Calculated properties

According to WC, Ca2Mg2AsSe2Cl [#44] (remark: doubtful: it includes the strain energy of another functional's geometry) has a mixing energy relative to Ca4AsSe2Cl and Mg4AsSe2Cl in the I4/mmm structure of 30.17 meV atom⁻¹.